{"compound": "slab model of the orthorhombic Pca21 Hf₀.₅Zr₀.₅O₂ (001) surface (free-standing, 6 cation layers)", "system": "polar axis c, Hf and Zr in alternate planes, with 2 × (O added as a peroxide) on each face per 26 Å² cell, faces named by its polarization as cut", "method": "r²SCAN+rVV10", "remark": "not checked against measurements; the film left that phase as it relaxed, and what it became depends on the search", "mean bond length of O bound to 3 cations (at the polarization's positive face) [Å]": 2.06, "mean Bader charge of O bound to 3 cations (at the polarization's positive face) [e]": -1.27, "mean bond length of O bound to 4 cations (at the polarization's positive face) [Å]": 2.23, "mean Bader charge of O bound to 4 cations (at the polarization's positive face) [e]": -1.34, "mean bond length of peroxide O bound to 2 cations (at the polarization's positive face) [Å]": 2.21, "mean Bader charge of peroxide O bound to 2 cations (at the polarization's positive face) [e]": -0.67}
{"compound": "slab model of the orthorhombic Pca21 ZrO₂ (110) surface (free-standing, 8 cation layers)", "system": "polar axis c, with 4 H2O taken up on each face per 37 Å² cell", "method": "r²SCAN+rVV10", "remark": "not checked against measurements", "mean bond length of O bound to 3 cations (at the surface) [Å]": 2.10, "mean Bader charge of O bound to 3 cations (at the surface) [e]": -1.31, "mean bond length of OH bound to 1 cation (at the surface) [Å]": 2.12, "mean Bader charge of OH bound to 1 cation (at the surface) [e]": -0.69, "mean bond length of OH bound to 2 cations (at the surface) [Å]": 2.20, "mean Bader charge of OH bound to 2 cations (at the surface) [e]": -0.71}
{"compound": "a free-standing (0001) film of 5 cation layers cut from α (corundum, R-3c) Ga2O3", "system": "indexed on a 5.0 × 5.0 × 13.4 Å cell, bare", "method": "r²SCAN+rVV10", "remark": "not checked against measurements", "mean bond length of O bound to 3 cations (at the surface) [Å]": 1.89, "mean Bader charge of O bound to 3 cations (at the surface) [e]": -1.26}
{"compound": "freestanding (101)-oriented tetragonal HfO₂ (P42/nmc) thin film with a thickness of 5 cation layers", "system": "indexed on a 3.6 × 3.6 × 5.2 Å cell, with 4 H2O taken up on each face per 45 Å² cell", "method": "r²SCAN+rVV10", "remark": "not checked against measurements; it may have no barrier to the lower form; some molecules are loosely bound and turn easily; sensitive to the arrangement of H; only metastable", "mean bond length of O bound to 3 cations (at the face with the higher vacuum level) [Å]": 2.10, "mean Bader charge of O bound to 3 cations (at the face with the higher vacuum level) [e]": -1.32, "mean bond length of O bound to 4 cations (at the face with the higher vacuum level) [Å]": 2.18, "mean Bader charge of O bound to 4 cations (at the face with the higher vacuum level) [e]": -1.34, "mean bond length of OH bound to 1 cation (at the face with the higher vacuum level) [Å]": 2.06, "mean Bader charge of OH bound to 1 cation (at the face with the higher vacuum level) [e]": -0.67}
{"compound": "freestanding anatase (I41/amd) TiO₂ (001) slab with 6 cation layers", "system": "2×2 cell, with 3 HCl taken up on each face per 57 Å² cell", "method": "r²SCAN+rVV10", "remark": "not checked against measurements; sensitive to the arrangement of H", "mean bond length of O bound to 3 cations (at the face with the lower vacuum level) [Å]": 1.95, "mean Bader charge of O bound to 3 cations (at the face with the lower vacuum level) [e]": -1.18, "mean bond length of OH bound to 2 cations (at the face with the lower vacuum level) [Å]": 2.05, "mean Bader charge of OH bound to 2 cations (at the face with the lower vacuum level) [e]": -0.63, "mean bond length of H2O bound to 1 cation (at the face with the lower vacuum level) [Å]": 2.13, "mean Bader charge of H2O bound to 1 cation (at the face with the lower vacuum level) [e]": 0.03}
{"compound": "free-standing wz-ZnO(112̄0) (bulk space group P6_3mc, thickness of 5 cation layers)", "system": "bare", "method": "r²SCAN+rVV10", "remark": "not checked against measurements", "mean bond length of O bound to 3 cations (at the surface) [Å]": 1.89, "mean Bader charge of O bound to 3 cations (at the surface) [e]": -1.21}